Calculated properties

r²SCAN run on ordered Sn0.5Ge0.5Se (Cmc21, orthorhombic) (remark: doubtful: it includes the strain energy of another functional's geometry) finished: formation energy = -0.26 eV/atom
PET-OMAD-S (machine-learned potential) run on CdLaLiSbAs (Pmmm, orthorhombic), 2 + 2 superlattice finished: formation energy = -0.65 eV/atom
r²SCAN run on Hg2PbZnS2Te2 (P3m1, trigonal), 2 + 2 superlattice finished: formation energy = -0.30 eV/atom
PET-MAD-S 1.6 (machine-learned potential) run on TiHfSiGe (Pmma, orthorhombic), 2 + 2 superlattice finished: formation energy = -0.45 eV/atom
LDA run on WMoTi2C2 (P3m1, trigonal), 1 + 1 superlattice finished: formation energy = -0.51 eV/atom
AM05 run on AgCuIn2Se2S2 (P-4), 2 + 2 superlattice finished: formation energy = -0.39 eV/atom
PET-MAD-S 1.6 (machine-learned potential) run on trimagnesium diantimonide (P-3m1, trigonal) finished: formation energy = -0.50 eV/atom [measured: formation enthalpy = -68.1 kcal/mol]
PET-OMat-S (machine-learned potential) run on Pt2SrBaP2 (P-3m1, trigonal) finished: formation energy = -1.07 eV/atom